Calculated properties

1. Cu3Au-type TiPt$_3$, substitutional Lu impurity at the Ti site, on 1 of 8 sublattice sites: r²SCAN substitution energy E$_{sub}$ -1.16 eV
2. monoclinic Rb$_2$Li$_2$Zn$_2$Te$_3$S (C2): GGA-PBEsol (remark: doubtful: it relaxed to a cell whose proportions differ from the given one's by over 8%) formation enthalpy -0.90 eV atom⁻¹
3. Pd3Ag13 (Amm2), Au substituting for Ag (site 4 of 7), 1 in 26: HSE (remark: doubtful: it includes the strain energy of another functional's geometry) substitution energy E$_{sub}$ -0.16 eV
4. cubic YRhPdIn (F-43m), (110) facet, 7.0 Å thick film: r²SCAN mean nearest-neighbour (NN) spacing 2.772 Å, film thickness (nucleus to nucleus) 4.855 Å, separation of the closest pair of atoms 2.651 Å
5. monoclinic Y$_4$GeBiSe$_2$ (P2/m), substitutional Sn impurity at the Bi site, on 1 of 4 sublattice sites: HSE average DOS within approximately ±0.4 eV of the Fermi level 0.209 states/eV per atom
6. trigonal Zr$_5$TiN$_6$ (P-3m1): r²SCAN-L average DOS within approximately ±0.4 eV of the Fermi level 0.358 states/eV per atom
7. tetragonal CaPd$_2$In$_7$ (I4/mmm), neutral In vacancy (10-fold site), 30-atom simulation cell, with respect to the elemental phases: r²SCAN+D3(BJ) E$_f$ 2.19 eV
8. Ba4Sr4CuAg3Sb4 (P-43m): GGA-PBEsol median photon energy of the optical transitions 0.673 eV, ΔE$_{mix}$ vs. F-43m BaSrAgSb and F-43m BaSrCuSb 0.438 meV/atom
9. InGa3Al4P8 (P1): HSE computed largest energy gap near the Fermi level 2.158 eV, computed energy gap between occupied and unoccupied states 2.158 eV
10. tetragonal Hg$_4$ZnS$_5$ (I-4m2), (100) facet, 4.1 Å thick film: HSE12 E$_{vac}$ − E$_{VBM}$ 6.17 eV
11. Heusler Zr$_2$TiAl: HSE computed electronic band gap 0.00 eV
12. monoclinic Hf$_4$Nb$_2$Al$_3$C$_3$ (C2/c), substitutional In impurity at the Al site (site 2 of 2), on 1 of 6 sublattice sites: r²SCAN length of lattice vector a 9.655 Å, unit-cell edge length b 5.575 Å, c-axis lattice parameter 14.60 Å, doped-site bond distance d$_{avg}$, averaged over the 12 nearest neighbours 3.116 Å, volume change per atom 1.215 %
13. tetragonal K$_2$CdSnS$_4$ (I-4), (100) facet, 14.5 Å thick film: vdW-DF2 (remark: doubtful: it includes the strain energy of another functional's geometry) surface energy 0.27 J m-2
14. trigonal CdZn$_2$STe$_2$ (P3m1), (11-20) facet, 4.2 Å thick film: HSE12 electron affinity (EA) 2.87 eV
15. tetragonal WPtCu (P4/nmm), (100) facet, 4.1 Å thick film: vdW-DF (remark: doubtful: it includes the strain energy of another functional's geometry) surface energy 2.21 J m-2
16. tetragonal Nb$_5$Cr$_4$Fe (P4/mmm), (101) facet, 9.0 Å thick film: optB88-vdW net magnetization 0.57 μB/atom
17. hexagonal Ti$_6$BP$_2$ (P-62m), (10-10) facet, 22.6 Å thick film: r²SCAN surface energy 2.40 J m-2
18. monoclinic NbIr (P2$_1$/m), (001) facet, 14.6 Å thick film: HSE electron work function 4.05 eV
19. rhombohedral PtPd$_3$Bi$_8$ (R-3), substitutional Cd impurity at the Bi site (next to 1 Bi and 3 Pd), on 1 of 16 sublattice sites: HSE average DOS within approximately ±0.4 eV of the Fermi level 0.375 states/eV per atom
20. Nb$_2$Co$_7$, film, in (001) orientation,, ~12 Å thick, outermost Co replaced by Ni: GGA-PBEsol net magnetization 0.53 μB/atom
21. tetragonal PtPd$_5$Ag$_4$ (P4/mmm), (110) facet, 7.9 Å thick film: HSE12s average DOS within approximately ±0.2 eV of the Fermi level 0.424 states/eV per atom
22. rhombohedral NaScBi$_2$O$_6$ (R3), substitutional Sb impurity at the Bi site (site 1 of 2), on 1 of 8 sublattice sites: HSE computed largest energy gap near the Fermi level 1.897 eV, computed energy gap between occupied and unoccupied states 1.897 eV
23. YCu7O12 (Im-3), neutral O vacancy, 40-atom cell, from the pure elements: r²SCAN E$_f$ 1.21 eV
24. trigonal RhCo (P-3m1), (10-10) facet, 6.8 Å thick film: GGA-PBEsol surface energy 2.66 J m-2
25. 2H-VSe2 (P63/mmc), neutral O interstitial, 24-atom cell: r²SCAN (remark: doubtful: the moment doesn't fit the electron count, so bands are partly filled on this k-mesh) cell spin magnetic moment 9.831 μ_B, maximum site-projected spin moment 1.250 μ_B
26. monoclinic Tl$_2$CO$_3$ (C2/m), (001) facet, 12.8 Å thick film: LDA electron affinity (EA) 3.08 eV
27. orthorhombic TiNi$_2$Cu (Pmmn): LDA average DOS within approximately ±0.2 eV of the Fermi level 0.548 states/eV per atom
28. tetragonal Mg$_2$Zn$_3$Te$_5$ (I-4m2): r²SCAN length of lattice vector a 4.409 Å, c-axis lattice parameter 31.50 Å
29. triclinic HfSnS$_3$Se (P-1), substitutional N impurity at the S site (site 1 of 3), on 1 of 12 sublattice sites: r²SCAN+rVV10 cell spin magnetic moment 1 μ_B, maximum site-projected spin moment 0.769 μ_B
30. In2GaTeSe2, sheet: HSE (remark: doubtful) electron affinity (EA) 3.78 eV
31. pyrochlore La$_2$Sn$_2$O$_7$, substitutional Cd impurity at the Sn site, on 1 of 8 sublattice sites: vdW-DF-C09 cell spin magnetic moment 2 μ_B, maximum site-projected spin moment 0.223 μ_B
32. In3GaAs2Sb2 (C2), Al substituting for In (site 2 of 2), 1 in 12: r²SCAN+rVV10 computed largest energy gap near the Fermi level 0.298 eV, computed energy gap between occupied and unoccupied states 0.298 eV